Computed values

When S on O's site next to interstitial O in alpha-quartz SiO2 (space group P3221) (in its lowest form at each charge) is calculated with HSE06 hybrid DFT (remark: the supercell may bias an open shell's anisotropy; not checked against measurements), the transition level above the valence band top at a hydrostatic volume change of -1.5% (+1/0) is 2.372 eV, the transition level above the valence band top at a hydrostatic volume change of +1.5% (+1/0) is 2.336 eV, the transition level above the valence band top at -2% biaxial strain in the (001) plane (+1/0) is 2.343 eV, the transition level above the valence band top at +2% biaxial strain in the (001) plane (+1/0) is 2.344 eV, the transition level above the valence band top at -1% strain under uniaxial stress along [100] in the most favourable orientation (+1/0) is 2.381 eV and the transition level above the valence band top at +1% strain under uniaxial stress along [100] in the most favourable orientation (+1/0) is 2.385 eV.
When the gas-phase ion-pair formation e⁻ + Te(NEt2)(OH) → Te(NEt2)⁺ + OH⁻ + e⁻ is calculated with CCSD(T)//ωB97X-D3(BJ) (remark: not checked against measurements; a ground state's spin is unsure), the thermochemical threshold energy at 0 K is 8.20 eV.
When a Pd substitutional on Ti (Pd_{Ti}) in rutile titanium(IV) oxide (space group P4₂/mnm) (net spin 1 μB at charge -1 and 2 μB at charge -2) is calculated with DD-r2SCAN + one-dimensional multiphonon theory with HSE06 coupling (remark: depends on the cell's size; the host also self-traps holes; from an extrapolated curve; other routes probably dominate; such values missed their lab check badly, and real capture can be far faster), the direct multiphonon capture cross-section at 300 K (hole capture at charge -2) is 1.2e-22 cm².
When an O atom (bonded to 3 In and 1 Ga; 3.46 Å from the defect) at an O vacancy holding two H (charge +2; as one H on metal and a hydroxyl; the missing O was bonded to 2 In and 2 Ga; nearest metals Ga at 1.7 Å, In at 2.3 Å, In at 2.4 Å, Ga at 2.6 Å and In at 3.5 Å) in amorphous In-Ga-Zn oxide (In:Ga:Zn = 3:2:1) is calculated with LAK on r2SCAN geometries (remark: such values missed their lab check; a learned potential made the glass), the quadrupole coupling C_Q of ¹⁷O is 2.58 MHz.